DFT results

## AgNi$_{2}$AlTe$_{4}$ [I-42m], keeping the AgZn$_{2}$AlTe$_{4}$ lattice
LDA results
DOS near E$_{F}$ (about ±0.2 eV): 0.753 states/eV per atom